HSE predicts that a Si vacancy near the interface of SiO2 on Si(001) (model 3) (4.8 Å into the Si from interface 2, at a site bonded to 4 Si) (remark: one site in one model; one charge is only metastable; a nearby site is lower; a lower state of another sort isn't counted; not converged with the cell's size; this method missed its lab check) has a vertical CTL (+2 → +1) referenced to the Si VBM of -0.07 eV, an energy gained by relaxing the defect in charge state +1 from the geometry of charge state +2 of 0.14 eV and an offset ΔQ of the potential energy minima in the configuration coordinate diagram, +2/+1 of 2.0 amu^½ Å.
HSE predicts that interstitial H near the interface of HfO2/SiO2 on Si(001) (depth 6.5 Å in Si at interface 1 (top (001) Si face against SiO2), bonded to 2 Si in charge state +1 and to 1 Si in charge state -1) (remark: one site in one model; a metastable level; its depth differs with its charge; this method missed its lab check; includes rebonding) has a vertical CTL (+1 → 0) referenced to the Si VBM of 1.12 eV, an energy gained by relaxing the defect in charge state 0 from the geometry of charge state +1 of 0.22 eV, a vertical CTL (0 → +1) referenced to the Si VBM of 0.80 eV, an energy gained by relaxing the defect in charge state +1 from the geometry of charge state 0 of 0.10 eV and an offset ΔQ of the potential energy minima in the configuration coordinate diagram, +1/0 of 5.4 amu^½ Å.